Calculated properties

| Formula | System | Theory | Remark | Result |
|---|---|---|---|---|
| hydroxylated m-HfO2(-111) slab with 2.3 singly coordinated and 2.3 bridge-bonded OH groups per nm² of surface | surface O atom (bonded to H and Hf, and to Ti of the adsorbate; accepting an H bond from O; 0.1 Å above the adsorbate-free surface's top heavy atom) beside intact adsorbed Ti(OiPr)4, surface concentration Γ = 0.57 nm⁻² | HSE06 ΔSCF on r2SCAN+rVV10 geometries | its lab check passed, but had no case like this | O 1s core-level binding energy (CLBE, from the surface's pre-adsorption vacuum level, aligned to one measured peak) 536.57 eV; O 1s BE shift from the substrate signal 1.37 eV |
| amorphous Al2O3 with 7.2 OH groups/nm² | O atom (bonded to C and Si; accepting an H bond from N, accepting an H bond from O) of intact adsorbed (3-aminopropyl)triethoxysilane, surface concentration Γ = 0.45 nm⁻² | HSE06 ΔSCF on r2SCAN+rVV10 geometries | its lab check passed, but had no case like this; one small patch, and a learned potential made the glass; the surface is metastable, as it has a lower form | O 1s core-level binding energy (CLBE, from the surface's pre-adsorption vacuum level, aligned to one measured peak) 537.64 eV; O 1s BE shift from the substrate signal 1.65 eV |
| OH-terminated α-cristobalite SiO2(101) bearing 4.9 single Si–OH groups per square nanometer | O atom (in C2H6AlO; bonded to C and Al; accepting an H bond from O) of the adsorbed product of the step O-AlMe2* + N2O → O-AlMe(OMe)* + N2 (earlier: AlMe3 monomer binds at O-H and loses Me as CH4), surface concentration Γ = 0.61 nm⁻² | PBEsol ΔSCF on r2SCAN+rVV10 geometries | its lab check passed, but had no case like this; the product may have lower forms | O 1s core-level binding energy (CLBE, from the surface's pre-adsorption vacuum level, aligned to one measured peak) 537.30 eV; O 1s BE shift from the substrate signal -0.64 eV |
| bare monoclinic ZrO2(-111) | surface O atom (bonded to 3 Zr, and to S of the adsorbate; 0.2 Å below the adsorbate-free surface's top heavy atom) beside reacted SF4 (split into F3S (on O and Zr) and F (on Zr)), coverage 0.75 per nm² | HSE06 ΔSCF on r2SCAN+rVV10 geometries | its lab check passed, but had no case like this; other products may be lower | O 1s core-level binding energy (CLBE, from the surface's pre-adsorption vacuum level, aligned to one measured peak) 538.56 eV; O 1s BE shift from the substrate signal 3.38 eV |
| hydroxylated wurtzite ZnO(0001) surface with 5.6 OH per nm² in bridge sites | surface O atom (bonded to Zn, and to Sn of the adsorbate; accepting an H bond from O; 0.5 Å above the adsorbate-free surface's top heavy atom) beside the adsorbed product of the step O-Sn(iPr)(NMe2)2* + H2O → O-Sn(iPr)(NMe2)(OH)* + HNMe2 (earlier: Sn(iPr)(NMe2)3 binds at O-H and loses NMe2 as HNMe2), surface concentration Γ = 0.92 nm⁻² | r2SCAN ΔSCF on r2SCAN+rVV10 geometries | its lab check passed, but had no case like this; the slab has an unscreened polarization field; the slab's own field lowers the top's lines by roughly 0.2 eV against the substrate's; the product may have lower forms | O 1s core-level binding energy (CLBE, from the surface's pre-adsorption vacuum level, aligned to one measured peak) 532.16 eV; O 1s BE shift from the substrate signal -1.11 eV; initial-state contribution to the substrate-referenced oxygen 1s binding-energy shift -1.18 eV |